Within r2SCAN, Hf on La's site next to a vacancy of La in hexagonal La2O3 (P-3m1) (in its lowest form at each charge) (remark: not checked against measurements) is found to have a defect relaxation volume for q = 0 of 4.1 Å^3, a slope of the defect formation energy versus biaxial strain in the (001) plane (tensile positive) for charge state 0 of -82 meV/%, a dE_f/dε for uniaxial stress ∥ [100] (ε > 0 in tension, q = 0, min. over orientations) of -22 meV/% and a strain derivative of the defect formation energy for uniaxial stress along [100] (tensile strain positive), charge state 0, maximum over defect orientations of -12 meV/%. Within r2SCAN, Li on Ga's site next to Ti on Ga's site in beta-Ga2O3 (C2/m) (in its lowest form at each charge) (remark: not checked against measurements) is found to have a P_min (q = -1, E_F at VBM), lowest principal value of the elastic dipole tensor P_ij (P > 0 for expansion) of 3.7 eV, an intermediate principal double-force moment of the defect (elastic dipole, positive = expansive), charge -1, Fermi level at the top of the valence band of 4.4 eV and a largest eigenvalue of the defect force-dipole tensor at charge -1, with the Fermi level at the valence band edge (positive when the defect expands the lattice) of 4.6 eV. Within transition-state theory on ωB97M-V//r2SCAN+rVV10, the etch step (*O)SiF3 + HCl(g) + H2O(g) → *OH + H2O(g) + SiClF3(g) (HCl breaking the last Si-O back bond, with H2O as the proton's relay; once the site has reacted with 2 HF) on OH-covered amorphous SiO2 (4.1 nm⁻²) (initial first coordination shell of one Si: F at 1.56, 1.57, 1.57 Å and O at 1.60 Å, in-plane cell area 1.45 nm²) (remark: r2SCAN+rVV10 missed its lab check on barriers; one patch of a glass that a learned potential made; one site of one small amorphous model; the products lie above the transition state; the surface is metastable, as it has a lower form) is found to have a log10 of the rate coefficient in s⁻¹ for crossing the activation barrier from the adsorbed state, 25 °C of -4.9, a log10 of the rate coefficient in s⁻¹ for crossing the activation barrier from the adsorbed state, 250 °C of 2.3 and a log10 of the rate coefficient in s⁻¹ for crossing the activation barrier from the adsorbed state, 600 °C of 6.1. Within HSE06, the (Ga_Si–B_C) defect complex in 4H-SiC (lowest-energy configuration for each charge state) (remark: not checked against measurements) is found to have a defect level E(0/-1) − E_v, hydrostatic strain with ΔV/V₀ = -1.5% of 1.102 eV, a defect level E(0/-1) − E_v, hydrostatic strain with ΔV/V₀ = +1.5% of 1.098 eV, a Fermi level above E_V at which the stable charge state changes between 0 and -1, with -2% biaxial strain in the (001) plane of 1.092 eV, a Fermi level above E_V at which the stable charge state changes between 0 and -1, with +2% biaxial strain in the (001) plane of 0.987 eV, a defect level E(0/-1) − E_v in the most stable orientation, uniaxially stressed along [100] to -1% strain of 1.065 eV and a defect level E(0/-1) − E_v in the most stable orientation, uniaxially stressed along [100] to +1% strain of 1.082 eV. Within transition-state theory on r2SCAN+rVV10, a niobium adatom on copper (100) (remark: this method missed its lab check on barriers; the prefactor is assumed, and may be tenfold off) is found to have a per-path rate constant for adatom exchange with a surface atom at 25 °C of 0.19 s⁻¹, a per-path rate constant for adatom exchange with a surface atom at 100 °C of 87 s⁻¹, a per-path rate constant for adatom exchange with a surface atom at 250 °C of 91000 s⁻¹ and a per-path rate constant for adatom exchange with a surface atom at 400 °C of 4.3e+06 s⁻¹. The Na_Cd defect in cubic Mg3CdTe4 (P-43m) (chemically ordered alloy, elemental reservoirs (Δμ_i = 0 for all species)) was studied in HSE06 (remark: not converged with the cell's size; a lower state may be missing; not checked against measurements), where its formation energy at the VBM for charge state 0 equals 1.06 eV. Within r2SCAN, an In atom (bonded to 5 O; to 4 O without the defect; 3.46 Å from the defect) at an O vacancy holding one H (charge -1; as H on metal; the missing O was bonded to 3 In and 1 Zn; nearest metals Zn at 2.1 Å, In at 2.3 Å, In at 2.5 Å, In at 2.5 Å and In at 2.8 Å) in a-InGaZnO4 at a low density of 5.53 g/cm³ (remark: such values missed their lab check, which had only other elements; a learned potential made the glass; it may ionize in a larger cell; metals trap two of the electrons, and in HSE06 such forms are almost never as stable as charge +1) is found to have a ¹¹⁵In quadrupolar coupling constant C_Q of -179 MHz and a quadrupolar asymmetry of 0.50. the product complex of the gas-phase ligand exchange Pt(MeCp)(CH3)3 + SiCl4 → Pt(MeCp)(CH3)2Cl + SiCl3CH3 (multiplicity = 1) was studied in PW6B95-D3(BJ)//ωB97X-D3(BJ) (remark: not checked against measurements), where its H_rel (298 K, separated reactants as zero) equals -33.6 kJ/mol. the Cl_O defect in a-Ga-Zn-O (Ga/Zn = 1/2) (O site originally coordinated by two Ga at 1.83 and 1.85 Å and one Zn at 1.99 Å) was studied in HSE06 (remark: a learned potential made the glass; not checked against measurements; one site in one model; includes a lasting rearrangement of the glass), where its Fermi level, counted upwards from the conduction band minimum, at which the ion takes two electrons and parts into a neutral O vacancy and a distant ion (charge +1) equals 0.14 eV. Within ωB97M-V//ωB97X-D3(BJ), the gas-phase dissociation YH(tBu)2⁻ (rearranged) → YH(tBu) + tBu⁻ (remark: not checked against measurements) is found to have a fragmentation energy at 0 K of 3.18 eV. Within rev-vdW-DF2//r2SCAN+rVV10, the etch step Cl2(g) → Cl (held as an anion, near the surface but with no covalent bond to it) + Cl (on 1 Se) (Cl2 breaking its Cl-Cl bond) on monolayer WSe2 (1.51 nm² cell) (remark: not checked against measurements) is found to have an adsorption energy ΔE_ads of the unreacted species (more negative = more strongly bound) of -0.32 eV and a product energy relative to the separated reactants of 0.48 eV. Within harmonic transition-state theory on r2SCAN+rVV10//rev-vdW-DF2, the reaction AlCl3* → AlCl2* + Cl* on Al-terminated Al3Ta(110) precovered with 8.6 Cl per nm² (1.4 nm² cell) (remark: the same calculation in rev-vdW-DF2 missed its lab check on clean surfaces' barriers; the surface itself rearranges; the layer rearranges into a higher form than its reference, and a lower one may exist; an adsorbed state may be short-lived; the layer has a lower arrangement that the search missed; the barrier may be far too high, as the path may not begin at the reactant's lowest pose; may include a further rebuilding of the surface; no saddle, and the path may rise further; may be too fast, as any rise to the separated fragments isn't counted; the reactant is unbound in this method, so this means little) is found to have a log10 of the forward rate constant in s⁻¹ at 200 °C of 3.0, a log10 of the forward rate constant in s⁻¹ at 300 °C of 4.4 and a log10 of the forward rate constant in s⁻¹ at 400 °C of 5.4.